Simulation summary

Calculations on HNaPt (P4/mmm, no. 123) with DFT-r2SCAN yield a crystal density of 9.51 g/cm3, a decomposition energy (negative if stable) of 234 meV atom⁻¹, a cohesive energy per atom of 3.22 eV per atom and a DOS at the Fermi level of 0.21 per eV per atom.
Calculations on BiNaP2S6 (Pc, no. 7) with r2SCAN+rVV10 yield a crystal density of 3.64 g/cm3, a decomposition energy (negative if stable) of 7 meV atom⁻¹ and a cohesive energy per atom of 3.51 eV per atom.
Calculations on chalcopyrite Ga2AsP (I-42d) with DFT-r2SCAN yield a crystal density of 4.75 g/cm3, a decomposition energy (negative if stable) of 3 meV atom⁻¹ and a cohesive energy per atom of 3.47 eV per atom.
Calculations on Li2NiP2 (P4/mbm) with DFT-r2SCAN yield a crystal density of 3.33 g/cm3, a decomposition energy (negative if stable) of -11 meV atom⁻¹, a cohesive energy per atom of 3.60 eV per atom and a DOS at the Fermi level of 0.29 per eV per atom.
With r2SCAN+rVV10, we obtain for AgCuLu2Te4 (P2/m, no. 10) a crystal density of 7.66 g/cm3, a decomposition energy (negative if stable) of 24 meV atom⁻¹ and a cohesive energy per atom of 4.28 eV per atom.
With r2SCAN+U, we obtain for Ni2O6SbSc (R3, no. 146) a crystal density of 5.81 g/cm3 and a decomposition energy (negative if stable) of -1 meV atom⁻¹.
Calculations on F7N2Sb (Cm, no. 8) with r2SCAN+D4 yield a crystal density of 3.40 g/cm3.
Calculations on CaO6SrTe2 (P1, no. 1) with DFT-r2SCAN yield a crystal density of 4.80 g/cm3, a decomposition energy (negative if stable) of 58 meV atom⁻¹ and a cohesive energy per atom of 4.61 eV per atom.
With r2SCAN+rVV10, we obtain for BaP2 (P21/c, no. 14) a crystal density of 4.14 g/cm3, a decomposition energy (negative if stable) of -5 meV atom⁻¹ and a cohesive energy per atom of 4.12 eV per atom.
With r2SCAN+rVV10, we obtain for Li3B4N5 (Cm) a crystal density of 2.11 g/cm3, a decomposition energy (negative if stable) of 137 meV atom⁻¹ and a cohesive energy per atom of 5.56 eV per atom.
With r2SCAN+rVV10, we obtain for HgIn2Pt3 (P-6m2, no. 187) a crystal density of 13.78 g/cm3, a cohesive energy per atom of 4.51 eV per atom and a DOS at the Fermi level of 0.189 per eV per atom.
With r2SCAN+D4, we obtain for F5S3Sb (C2, no. 5) a crystal density of 2.98 g/cm3.
With vdW-DF3-opt2, we obtain for TiP2O6F2 (P-3m1) a crystal density of 2.86 g/cm3 and a decomposition energy (negative if stable) of -24 meV atom⁻¹.
With DFT-r2SCAN, we obtain for Ba2O3 (P4mm, no. 99) a crystal density of 5.54 g/cm3, a decomposition energy (negative if stable) of 15 meV atom⁻¹ and a cohesive energy per atom of 4.86 eV per atom.
With vdW-DF3-opt2, we obtain for AuH3Li4 (R-3m, no. 166) a crystal density of 4.73 g/cm3, a decomposition energy (negative if stable) of 57 meV atom⁻¹ and a DOS at the Fermi level of 0.08 per eV per atom.
Calculations on BCrSi (Cmcm, no. 63) with DFT-r2SCAN yield a crystal density of 5.33 g/cm3, a decomposition energy (negative if stable) of 122 meV atom⁻¹, a cohesive energy per atom of 4.97 eV per atom and a DOS at the Fermi level of 0.46 per eV per atom.
Calculations on Ca3HfBi5 (P63/mcm) with r2SCAN+rVV10 yield a crystal density of 8.59 g/cm3, a cohesive energy per atom of 3.55 eV per atom and a DOS at the Fermi level of 0.519 per eV per atom.
With DFT-r2SCAN, we obtain for Cu6HfSi6Y5 (P-31m, no. 162) a crystal density of 6.00 g/cm3, a decomposition energy (negative if stable) of 36 meV atom⁻¹, a cohesive energy per atom of 5.04 eV per atom and a DOS at the Fermi level of 0.59 per eV per atom.
With DFT-r2SCAN, we obtain for BaCuScS3 (Cmcm) a crystal density of 4.43 g/cm3, a decomposition energy (negative if stable) of -75 meV atom⁻¹ and a cohesive energy per atom of 5.03 eV per atom.
Calculations on MgAu2O4 (I41/a) with DFT-r2SCAN yield a crystal density of 9.66 g/cm3 and a cohesive energy per atom of 3.81 eV per atom.
Calculations on Co3MnO4 (I4/mmm) with r2SCAN+U yield a crystal density of 6.15 g/cm3 and a decomposition energy (negative if stable) of 16 meV atom⁻¹.
With r2SCAN+rVV10, we obtain for Cs3F5Pd (Pnma, no. 62) a crystal density of 4.63 g/cm3, a decomposition energy (negative if stable) of 22 meV atom⁻¹ and a cohesive energy per atom of 3.76 eV per atom.
With DFT-r2SCAN, we obtain for CuSnYb (P63mc, no. 186) a crystal density of 9.14 g/cm3, a decomposition energy (negative if stable) of 28 meV atom⁻¹, a cohesive energy per atom of 3.59 eV per atom and a DOS at the Fermi level of 1.67 per eV per atom.
Calculations on ilmenite AgSbO3 (R-3) with r2SCAN+rVV10 yield a crystal density of 6.78 g/cm3, a decomposition energy (negative if stable) of 21 meV atom⁻¹ and a cohesive energy per atom of 4.08 eV per atom.